compound, space group, case, method, remark, result
extra H atom at an interstitial site near the amorphous ZrO2/amorphous Al2O3 interface, -, "1.4 Å into the amorphous Al2O3 from interface 2, bonded to 1 O at charge +1, bonded to 1 Zr at charge -1, Fermi level at the VBM of amorphous ZrO2, against H2 molecules", r2SCAN meta-GGA, one site in one model; not checked against measurements, formation energy (charge -1) 3.98 eV
reaction NiCp2(g) → Ni(s) + 5/3 C6H6(g), -, -, RPBE//rev-vdW-DF2, "this method missed its lab check, putting depositions too far uphill", electronic reaction energy -2.29 eV; reaction free energy with each gas at 1 bar (200 °C) -2.55 eV; reaction free energy with each gas at 1 bar (300 °C) -2.61 eV; reaction free energy with each gas at 1 bar (400 °C) -2.67 eV
solution-phase oxidation of the Si-Si linkage of SiH(OSiH3)2-SiH3 (a molecular cluster representing silicon's native oxide) by H2O2 together with NH3 in water, -, "3 further explicit waters, etchant at 1 mol/L, its parts already together, multistep oxidation", ωB97M-V/SMD//B3LYP-D4, "this method missed its lab check; rough, as its top isn't a saddle", "Gibbs energy barrier at 25 °C (largest rise from the reactants or any minimum reached first) 57.4 kJ/mol; log10 of the Eyring rate per bond in s⁻¹ (25 °C, 1 mol/L of preassociated etchant) 2.7"
bare Mo(110), -, "band of the C-O stretch of O bonded to C and two Mo (the highest in wavenumber of 3 such; one mode per cell) at the reacting site after the step Ru(dmbd)(CO)3 → Ru(dmbd)(CO)2* + CO* (dmbd = 2,3-dimethylbutadiene), 1.1 nm² cell", GGA-PBEsol, the product may have lower forms, mean length of the stretching bonds 1.288 Å
α-cristobalite SiO2(101) with 4.9 single silanols per nm², -, "surface O atom (bonded to H and Si, and to Zr of the adsorbate; level with the adsorbate-free surface's top heavy atom) beside the adsorbed product of the step O-Zr(NEtMe)3* + NH3 → O-Zr(NH2)(NEtMe)2* + HNEtMe (earlier: Zr(NEtMe)4 binds at O-H and loses NEtMe as HNEtMe), coverage 0.61 per nm²", r2SCAN+rVV10, the product may have lower forms, bond length O-H 0.97 Å; bond length O-Si 1.65 Å; bond length O-Zr (to the adsorbate) 2.56 Å
"hydroxylated monoclinic HfO2(-111), with 2.3 terminal OH and 2.3 bridging OH per nm²", -, "band of the bend of CH bonded to two C and Ru (the 5th highest in wavenumber of 6 such; 2 modes per cell) at the reacting site after the step O-H* + RuCp2 → O-Ru(C5H5)* + CpH, 1.3 nm² cell", r2SCAN+rVV10, not checked against measurements; the product may have lower forms, "infrared intensity (per cell, field normal to the surface) 2.3 km/mol"
"Si(111) bearing one H on each top Si atom, 5.2 per nm² of these then exchanged for Br", -, "one impact of a neutral 25 eV Ar atom, incident along the normal, on a line that passes 0.73 Å from Br 2.2 Å above the top and 0.72 Å from Si at the top, slab at 0 K, at the moment of the greatest force on the projectile", r2SCAN meta-GGA, "not checked against measurements; one trajectory, not a mean", potential energy (relative to the slab at rest and the projectile far away) 14.81 eV
AlCTi2, No. 194, "helium interstitial migration, in the slowest direction, along [001]", r2SCAN+rVV10 + harmonic transition-state theory on rescaled r2SCAN geometries and vibrations, not checked against measurements, log10 of the diffusivity in m²/s (100 °C) -60.1; log10 of the diffusivity in m²/s (400 °C) -35.9; log10 of the diffusivity in m²/s (800 °C) -24.7; activation energy of diffusion (Arrhenius slope at 400 °C) 4.01 eV; log10 of the diffusion prefactor D0 in m²/s (400 °C) -5.9